Relaxed structures from a DFT study of CdTe (F-43m); in biaxial tension in (100)

They can include metastable forms, forms that only their symmetry keeps from distorting, and reference structures, such as a clean host or a free molecule. Many lattices were held, and may come from another functional.

The crystal (CdTe), relaxed in r2SCAN with its biaxial tensile strain held at 0.8% and its other strains free:
{"group": "I-4m2", "cell": {"a": 4.671, "c": 6.483}, "sites": [["Cd", "2a", 0, 0, 0], ["Te", "2d", 0, 0.5, 0.75]]}

The crystal (CdTe), relaxed in r2SCAN with its biaxial tensile strain held at 2% and its other strains free:
{"group": "I-4m2", "cell": {"a": 4.727, "c": 6.376}, "sites": [["Cd", "2a", 0, 0, 0], ["Te", "2d", 0, 0.5, 0.75]]}

The crystal (CdTe), relaxed in r2SCAN with its biaxial tensile strain held at 4% and its other strains free:
{"group": "I-4m2", "cell": {"a": 4.819, "c": 6.187}, "sites": [["Cd", "2a", 0, 0, 0], ["Te", "2d", 0, 0.5, 0.75]]}

The crystal (CdTe), relaxed in r2SCAN with its biaxial tensile strain held at 6% and its other strains free:
{"group": "I-4m2", "cell": {"a": 4.912, "c": 5.989}, "sites": [["Cd", "2a", 0, 0, 0], ["Te", "2d", 0, 0.5, 0.75]]}

The crystal (CdTe), relaxed in r2SCAN with its biaxial tensile strain held at 8% and its other strains free:
{"group": "I-4m2", "cell": {"a": 5.005, "c": 5.781}, "sites": [["Cd", "2a", 0, 0, 0], ["Te", "2d", 0, 0.5, 0.75]]}

The crystal (CdTe), relaxed in r2SCAN with its biaxial tensile strain held at 10% and its other strains free:
{"group": "I-4m2", "cell": {"a": 5.097, "c": 5.561}, "sites": [["Cd", "2a", 0, 0, 0], ["Te", "2d", 0, 0.5, 0.75]]}

The crystal (CdTe), relaxed in r2SCAN with its biaxial tensile strain held at 12% and its other strains free:
{"group": "I-4m2", "cell": {"a": 5.19, "c": 5.336}, "sites": [["Cd", "2a", 0, 0, 0], ["Te", "2d", 0, 0.5, 0.75]]}

The crystal (CdTe), relaxed in r2SCAN with its biaxial tensile strain held at 14% and its other strains free:
{"group": "I-4m2", "cell": {"a": 5.283, "c": 5.123}, "sites": [["Cd", "2a", 0, 0, 0], ["Te", "2d", 0, 0.5, 0.75]]}

The crystal (CdTe), relaxed in r2SCAN with its biaxial tensile strain held at 16% and its other strains free:
{"group": "I-4m2", "cell": {"a": 5.376, "c": 4.929}, "sites": [["Cd", "2a", 0, 0, 0], ["Te", "2d", 0, 0.5, 0.75]]}

The crystal (CdTe), relaxed in r2SCAN with its biaxial tensile strain held at 18% and its other strains free:
{"group": "I-4m2", "cell": {"a": 5.468, "c": 4.763}, "sites": [["Cd", "2a", 0, 0, 0], ["Te", "2d", 0, 0.5, 0.75]]}

The crystal (CdTe), relaxed in r2SCAN with its biaxial tensile strain held at 20% and its other strains free:
{"group": "I-4m2", "cell": {"a": 5.561, "c": 4.626}, "sites": [["Cd", "2a", 0, 0, 0], ["Te", "2d", 0, 0.5, 0.75]]}

The crystal (CdTe), relaxed in r2SCAN with its biaxial tensile strain held at 22% and its other strains free:
{"group": "I-4m2", "cell": {"a": 5.654, "c": 4.475}, "sites": [["Cd", "2a", 0, 0, 0], ["Te", "2c", 0, 0.5, 0.25]]}

The crystal (CdTe), relaxed in r2SCAN with its biaxial tensile strain held at 24% and its other strains free:
{"group": "I-4m2", "cell": {"a": 5.746, "c": 4.313}, "sites": [["Cd", "2a", 0, 0, 0], ["Te", "2c", 0, 0.5, 0.25]]}

The crystal (CdTe), relaxed in r2SCAN with its biaxial tensile strain held at 26% and its other strains free:
{"group": "I-4m2", "cell": {"a": 5.839, "c": 4.053}, "sites": [["Cd", "2a", 0, 0, 0], ["Te", "2c", 0, 0.5, 0.25]]}

The crystal (CdTe), relaxed in r2SCAN with its biaxial tensile strain held at 25% and its other strains free:
{"group": "I-4m2", "cell": {"a": 5.793, "c": 4.187}, "sites": [["Cd", "2a", 0, 0, 0], ["Te", "2c", 0, 0.5, 0.25]]}

The crystal (CdTe), relaxed in PBEsol with its biaxial tensile strain held at 0.8% and its other strains free:
{"group": "I-4m2", "cell": {"a": 4.625, "c": 6.418}, "sites": [["Cd", "2a", 0, 0, 0], ["Te", "2d", 0, 0.5, 0.75]]}

The crystal (CdTe), relaxed in PBEsol with its biaxial tensile strain held at 2% and its other strains free:
{"group": "I-4m2", "cell": {"a": 4.68, "c": 6.312}, "sites": [["Cd", "2a", 0, 0, 0], ["Te", "2d", 0, 0.5, 0.75]]}

The crystal (CdTe), relaxed in PBEsol with its biaxial tensile strain held at 4% and its other strains free:
{"group": "I-4m2", "cell": {"a": 4.772, "c": 6.125}, "sites": [["Cd", "2a", 0, 0, 0], ["Te", "2d", 0, 0.5, 0.75]]}

The crystal (CdTe), relaxed in PBEsol with its biaxial tensile strain held at 6% and its other strains free:
{"group": "I-4m2", "cell": {"a": 4.864, "c": 5.93}, "sites": [["Cd", "2a", 0, 0, 0], ["Te", "2d", 0, 0.5, 0.75]]}

The crystal (CdTe), relaxed in PBEsol with its biaxial tensile strain held at 8% and its other strains free:
{"group": "I-4m2", "cell": {"a": 4.955, "c": 5.724}, "sites": [["Cd", "2a", 0, 0, 0], ["Te", "2d", 0, 0.5, 0.75]]}

The crystal (CdTe), relaxed in PBEsol with its biaxial tensile strain held at 10% and its other strains free:
{"group": "I-4m2", "cell": {"a": 5.047, "c": 5.503}, "sites": [["Cd", "2a", 0, 0, 0], ["Te", "2d", 0, 0.5, 0.75]]}

The crystal (CdTe), relaxed in PBEsol with its biaxial tensile strain held at 12% and its other strains free:
{"group": "I-4m2", "cell": {"a": 5.139, "c": 5.268}, "sites": [["Cd", "2a", 0, 0, 0], ["Te", "2d", 0, 0.5, 0.75]]}

The crystal (CdTe), relaxed in PBEsol with its biaxial tensile strain held at 14% and its other strains free:
{"group": "I-4m2", "cell": {"a": 5.231, "c": 5.035}, "sites": [["Cd", "2a", 0, 0, 0], ["Te", "2d", 0, 0.5, 0.75]]}

The crystal (CdTe), relaxed in PBEsol with its biaxial tensile strain held at 16% and its other strains free:
{"group": "I-4m2", "cell": {"a": 5.322, "c": 4.822}, "sites": [["Cd", "2a", 0, 0, 0], ["Te", "2d", 0, 0.5, 0.75]]}

The crystal (CdTe), relaxed in PBEsol with its biaxial tensile strain held at 18% and its other strains free:
{"group": "I-4m2", "cell": {"a": 5.414, "c": 4.601}, "sites": [["Cd", "2a", 0, 0, 0], ["Te", "2d", 0, 0.5, 0.75]]}

The crystal (CdTe), relaxed in PBEsol with its biaxial tensile strain held at 22% and its other strains free:
{"group": "I-4m2", "cell": {"a": 5.598, "c": 3.324}, "sites": [["Cd", "2a", 0, 0, 0], ["Te", "2c", 0, 0.5, 0.25]]}

The crystal (CdTe), relaxed in PBEsol with its biaxial tensile strain held at 21% and its other strains free:
{"group": "I-4m2", "cell": {"a": 5.552, "c": 4.152}, "sites": [["Cd", "2a", 0, 0, 0], ["Te", "2c", 0, 0.5, 0.25]]}

The crystal (CdTe), relaxed in PBEsol with its biaxial tensile strain held at 20% and its other strains free:
{"group": "I-4m2", "cell": {"a": 5.506, "c": 4.335}, "sites": [["Cd", "2a", 0, 0, 0], ["Te", "2c", 0, 0.5, 0.25]]}

The crystal (CdTe), relaxed in RPBE with its biaxial tensile strain held at 0.8% and its other strains free:
{"group": "I-4m2", "cell": {"a": 4.787, "c": 6.651}, "sites": [["Cd", "2a", 0, 0, 0], ["Te", "2d", 0, 0.5, 0.75]]}

The crystal (CdTe), relaxed in RPBE with its biaxial tensile strain held at 2% and its other strains free:
{"group": "I-4m2", "cell": {"a": 4.844, "c": 6.553}, "sites": [["Cd", "2a", 0, 0, 0], ["Te", "2d", 0, 0.5, 0.75]]}

The crystal (CdTe), relaxed in RPBE with its biaxial tensile strain held at 4% and its other strains free:
{"group": "I-4m2", "cell": {"a": 4.939, "c": 6.384}, "sites": [["Cd", "2a", 0, 0, 0], ["Te", "2d", 0, 0.5, 0.75]]}

The crystal (CdTe), relaxed in RPBE with its biaxial tensile strain held at 6% and its other strains free:
{"group": "I-4m2", "cell": {"a": 5.034, "c": 6.211}, "sites": [["Cd", "2a", 0, 0, 0], ["Te", "2d", 0, 0.5, 0.75]]}

The crystal (CdTe), relaxed in RPBE with its biaxial tensile strain held at 8% and its other strains free:
{"group": "I-4m2", "cell": {"a": 5.129, "c": 6.032}, "sites": [["Cd", "2a", 0, 0, 0], ["Te", "2d", 0, 0.5, 0.75]]}

The crystal (CdTe), relaxed in RPBE with its biaxial tensile strain held at 10% and its other strains free:
{"group": "I-4m2", "cell": {"a": 5.224, "c": 5.848}, "sites": [["Cd", "2a", 0, 0, 0], ["Te", "2d", 0, 0.5, 0.75]]}

The crystal (CdTe), relaxed in RPBE with its biaxial tensile strain held at 12% and its other strains free:
{"group": "I-4m2", "cell": {"a": 5.319, "c": 5.66}, "sites": [["Cd", "2a", 0, 0, 0], ["Te", "2d", 0, 0.5, 0.75]]}

The crystal (CdTe), relaxed in RPBE with its biaxial tensile strain held at 14% and its other strains free:
{"group": "I-4m2", "cell": {"a": 5.414, "c": 5.47}, "sites": [["Cd", "2a", 0, 0, 0], ["Te", "2d", 0, 0.5, 0.75]]}

The crystal (CdTe), relaxed in RPBE with its biaxial tensile strain held at 16% and its other strains free:
{"group": "I-4m2", "cell": {"a": 5.509, "c": 5.294}, "sites": [["Cd", "2a", 0, 0, 0], ["Te", "2d", 0, 0.5, 0.75]]}

The crystal (CdTe), relaxed in RPBE with its biaxial tensile strain held at 18% and its other strains free:
{"group": "I-4m2", "cell": {"a": 5.604, "c": 5.136}, "sites": [["Cd", "2a", 0, 0, 0], ["Te", "2d", 0, 0.5, 0.75]]}

The crystal (CdTe), relaxed in RPBE with its biaxial tensile strain held at 20% and its other strains free:
{"group": "I-4m2", "cell": {"a": 5.699, "c": 4.988}, "sites": [["Cd", "2a", 0, 0, 0], ["Te", "2d", 0, 0.5, 0.75]]}

The crystal (CdTe), relaxed in RPBE with its biaxial tensile strain held at 22% and its other strains free:
{"group": "I-4m2", "cell": {"a": 5.794, "c": 4.868}, "sites": [["Cd", "2a", 0, 0, 0], ["Te", "2d", 0, 0.5, 0.75]]}

The crystal (CdTe), relaxed in RPBE with its biaxial tensile strain held at 24% and its other strains free:
{"group": "I-4m2", "cell": {"a": 5.889, "c": 4.769}, "sites": [["Cd", "2a", 0, 0, 0], ["Te", "2c", 0, 0.5, 0.25]]}

The crystal (CdTe), relaxed in RPBE with its biaxial tensile strain held at 26% and its other strains free:
{"group": "I-4m2", "cell": {"a": 5.984, "c": 4.627}, "sites": [["Cd", "2a", 0, 0, 0], ["Te", "2c", 0, 0.5, 0.25]]}

The crystal (CdTe), relaxed in RPBE with its biaxial tensile strain held at 27.5% and its other strains free:
{"group": "I-4m2", "cell": {"a": 6.056, "c": 4.414}, "sites": [["Cd", "2a", 0, 0, 0], ["Te", "2c", 0, 0.5, 0.25]]}

The crystal (CdTe), relaxed in RPBE with its biaxial tensile strain held at 27.5% and its other strains free:
{"group": "I-4m2", "cell": {"a": 6.056, "c": 4.354}, "sites": [["Cd", "2a", 0, 0, 0], ["Te", "2c", 0, 0.5, 0.25]]}

The crystal (CdTe), relaxed in RPBE with its biaxial tensile strain held at 27% and its other strains free:
{"group": "I-4m2", "cell": {"a": 6.032, "c": 4.495}, "sites": [["Cd", "2a", 0, 0, 0], ["Te", "2c", 0, 0.5, 0.25]]}
